a-HfO2 with OH coverage of 6.7 nm⁻², I atom (bonded to C, and to Hf of the surface) of intact adsorbed EtI, at a coverage of 0.84/nm² by HSE06 ΔSCF on r2SCAN+rVV10 geometries (remark: not checked against measurements; one small patch, and a learned potential made the glass) → core-level I 3d5/2 binding-energy shift (relative to I bonded to C in gaseous EtI) -0.95 eV
pristine p(2×2)-reconstructed Si(100) with buckled dimers, I atom (in I2Si; bonded to Si, and to Si of the surface; one of 2 alike) of reacted SiI4 (split into I2Si (on Si) and 2 × I (on Si)), at a coverage of 0.85/nm² by r2SCAN ΔSCF on r2SCAN+rVV10 geometries (remark: not checked against measurements; other products may be lower) → I 3d5/2 CLS vs. Si-bonded I in gas-phase SiI4 -1.38 eV, initial-state component of the I 3d5/2 binding energy shift with respect to I bound to Si in gaseous SiI4 0.72 eV, final-state component ΔE_final of the I 3d5/2 shift from I bonded to Si in SiI4 gas -2.10 eV